First-principles data

WCo4Al5 (space group P4/mmm) | PBEsol | bulk modulus 192 GPa
Ba2TiGeO6 (space group P4/mmm) | PBEsol | formation energy -2.79 eV per atom
Cu2HgSiS2TeSe (space group P1), -4.5% biaxial strain in the (001) plane, other dimensions held | r²SCANh | calculated band gap 1.44 eV
La5TlSe4 (space group I4/m) | PET-OMat-S (machine-learned potential) | volume 29.9 Å³ per atom